Calculated properties

Ca3OBr6 (P-3); r2SCAN+rVV10; crystallographic density D_x: 3.42 g cm⁻³; energy above the lowest-energy combination of other phases: 8 meV atom⁻¹; atomisation energy per atom: 3.89 eV/atom
TiTcSi (Pnma); r2SCAN; crystallographic density D_x: 6.66 g cm⁻³; energy above the lowest-energy combination of other phases: 156 meV atom⁻¹; atomisation energy per atom: 5.95 eV/atom; DOS at E_F: 0.55 per eV per atom
BiSb4Te2 (R-3m); r2SCAN+D4; crystallographic density D_x: 7.06 g cm⁻³; energy above the lowest-energy combination of other phases: 36 meV atom⁻¹; DOS at E_F: 0.39 per eV per atom
Pd7In (Fm-3m); LDA; crystallographic density D_x: 12.21 g cm⁻³; energy above the lowest-energy combination of other phases: 9 meV atom⁻¹; DOS at E_F: 1.35 per eV per atom
RaAc11Sb4Te8 (P-3m1); r2SCAN+rVV10; crystallographic density D_x: 7.63 g cm⁻³; energy above the lowest-energy combination of other phases: 8 meV atom⁻¹; atomisation energy per atom: 4.86 eV/atom; DOS at E_F: 0.42 per eV per atom
MgSiP2 (Pmc21); r2SCAN; crystallographic density D_x: 2.27 g cm⁻³; atomisation energy per atom: 3.76 eV/atom; vs experiment: MgSiP2 (chalcopyrite, I-42d): density 2.29 g/cm³ (from lattice constants)
(NO2)8(PClF5)(PF6)7 (Amm2); HSE06+D3; crystallographic density D_x: 2.50 g cm⁻³; energy above the lowest-energy combination of other phases: 19 meV atom⁻¹
NdPtPb (P-62m); r2SCAN; crystallographic density D_x: 12.60 g cm⁻³; energy above the lowest-energy combination of other phases: -57 meV atom⁻¹; DOS at E_F: 0.34 per eV per atom
Zr3AsN3 (P-31m); r2SCAN; crystallographic density D_x: 5.67 g cm⁻³; energy above the lowest-energy combination of other phases: 119 meV atom⁻¹; atomisation energy per atom: 6.46 eV/atom; DOS at E_F: 0.20 per eV per atom
PrCo2B2 (I4/mmm); r2SCAN; crystallographic density D_x: 7.23 g cm⁻³; energy above the lowest-energy combination of other phases: -66 meV atom⁻¹; DOS at E_F: 0.38 per eV per atom
Ti2Ta18Hg3Cd (P4mm); r2SCAN; crystallographic density D_x: 15.29 g cm⁻³; energy above the lowest-energy combination of other phases: 57 meV atom⁻¹; atomisation energy per atom: 6.43 eV/atom; DOS at E_F: 0.85 per eV per atom
Co(PO2Cl2)Cl·H2O (P21/c); r2SCAN+U+rVV10; crystallographic density D_x: 2.76 g cm⁻³; energy above the lowest-energy combination of other phases: 72 meV atom⁻¹